Formula & Symmetry & Method & Remark & Result \\
\hline
Cu$_2$DyGdO$_2$Se$_2$ & No. 99 & r2SCAN & 4f levels left out & energy above hull 6 meV/atom; density 8.02 g/cm³; net moment without the 4f moments of Dy 0.00 μB per formula unit \\
GaSr$_4$As$_4$ & No. 137 & r2SCAN+rVV10 & - & band centre from the Fermi level (filled shells, As 4p) -1.24 eV \\
Li$_3$Nd$_2$B$_3$O$_9$ & No. 14 & r2SCAN & - & mean Bader basin volume (Li) 3.1 Å³; mean Bader basin volume (Nd) 15.8 Å³; mean Bader basin volume (B) 1.5 Å³; mean Bader basin volume (O) 14.4 Å³ \\
In$_9$Ni$_2$Sr & No. 191 & r2SCAN & - & width of hyperbolic range 0.00 eV; mean interband ε2 from 800 to 2500 nm 62 \\
NaSn$_4$P$_3$O$_{12}$ & No. 161 & r2SCAN & - & bulk over shear modulus 1.28; longitudinal sound speed 3.00 km/s; transverse sound speed 1.86 km/s; mean sound speed 2.05 km/s; Debye temperature 240 K; minimum lattice thermal conductivity 0.58 W/(m K) \\
AgCeCl$_6$ & No. 12 & r2SCAN+rVV10 & - & hole mass (along b) 1.6 m_e; hole mass (along a) 7.3 m_e \\
Ga$_4$Ni$_4$La$_3$ & No. 217 & r2SCAN & - & magnetisation 0.071 T; spin polarisation at Fermi level 66 % \\
V$_3$Br$_8$ & No. 166 & r2SCAN+U+rVV10 & - & states at the Fermi level 0.58 per eV per atom \\